m-HfO2(-111) with surface hydroxyls present as bridging OH (2.3 nm⁻²) and terminal OH (2.3 nm⁻²), reaction O-[C3H9Si]* + HfCl4 → O-HfCl3* + [C3H9Si]Cl at a full inhibitor layer of (dimethylamino)trimethylsilane (bound by SiMe3(NMe2) + H* → SiC3H9* + C2H7N; 3.1 per nm²), less one molecule per cell,, 1.31 nm² periodic slab model by HSE06-D3(BJ)//r2SCAN+rVV10 (remark: not checked against measurements; the reference layer relaxed to a lower form) -> transition-state energy (relative to the separated reactants) -1.35 eV, activation barrier (from the adsorbed state) 1.46 eV, reaction energy (from the separated reactants to the adsorbed products) -2.07 eV, reaction energy (from the separated reactants to the separated products) -1.40 eV
amorphous SiO2 with 4.1 OH per nm², reaction O-H* + HfCl4 → O-HfCl3* + HCl at a full inhibitor layer of (dimethylamino)dimethyl(octyl)silane (bound by SiMe2(nOct)(NMe2) + H* → SiC10H23* + C2H7N; 2.8 per nm²), less one molecule per cell,, 1.45 nm² cell by r2SCAN+rVV10 (remark: an unconfirmed saddle; one patch of a glass that a learned potential made; the reference layer relaxed to a lower form; the slab has a lower form) -> Bader charge of the reacting O atom at the transition state -1.48 e, Bader charge of the reacting H atom at the transition state 0.46 e, Bader charge of the reacting Hf atom at the transition state 2.49 e, Bader charge of the reacting Cl atom at the transition state -0.47 e
pristine W(110), H2O adsorbed on a full inhibitor layer of aniline (bound by aniline → C6H6N* + ½ H2; 2.7 per nm²), 1.48 nm² periodic slab model by RPBE//r2SCAN+rVV10 (remark: r2SCAN+rVV10 missed its lab check on layers' densities and losses) -> molecular adsorption energy (negative if bound) -0.11 eV
bare Ru(0001), reaction [C6H5O]* + Hf(NMe2)4 → NMe2* + [C6H5O]Hf(NMe2)3* (Hf(NMe2)4 = tetrakis(dimethylamido)hafnium) at a full inhibitor layer of phenol (bound by phenol → C6H5O* + ½ H2; 2.5 per nm²), 1.57 nm² cell, gas at 10 Pa by transition-state theory on r2SCAN+rVV10 (remark: not checked against measurements; an unconfirmed saddle; the product can fall back, so it assumes a further step that takes 1 s; with estimated vibrations) -> log10 of the net rate per site in s⁻¹, ignoring competing reactions (150 °C) -13.6, log10 of the net rate per site in s⁻¹, ignoring competing reactions (250 °C) -13.5, log10 of the net rate per site in s⁻¹, ignoring competing reactions (350 °C) -14.5
bare (100) face of TiN, reaction [C4H9S]* + TiI4 → I* + [C4H9S]TiI3 at a full inhibitor layer of butanethiol (bound by BuSH → C4H9S* + ½ H2; 5.6 per nm²), supercell area 1.78 nm², p_gas = 10 Pa by transition-state theory on optB88-vdW//r2SCAN+rVV10 (remark: not checked against measurements; from a constrained structure, not a true saddle; its electronic state is in doubt; the reference layer relaxed to a lower form; the top may be a constrained point on the way into the layer; with estimated vibrations) -> log10 of the rate constant of the reaction from the adsorbed state in s⁻¹ (400 °C) -17.6